First-principles data

Compound; Symmetry; Case; Functional; N(E) within ~0.4 eV of E_F [states/eV per atom]
Ta2Nb3N5; P-6m2; neutral N vacancy (site 3 of 3), 40-atom cell; r2SCAN+D3(BJ)-ATM; 0.170
HfTiSi2; P2_1/m, no. 11; neutral native hafnium interstitial, cell size N_atoms = 32; r²SCAN; 0.352
Ti2Zr3Al; R32; neutral Ti-on-Zr antisite, 24-atom cell; GGA-PBEsol; 1.212
Hf3NbN4; Pm-3m, no. 221; -; r²SCAN; 0.392